Calculated properties

Calculations on Co$_{6}$Nb$_{7}$ [R-3m] with r2SCAN yield a principal component of the electric field gradient at the cobalt site of 1.56 ×10²¹ V/m², an EFG asymmetry (Co) of 0.50, an absolute value of eQV_zz/h at the cobalt nucleus of 15.8 MHz and a highest nuclear quadrupole resonance frequency of cobalt of 3.31 MHz.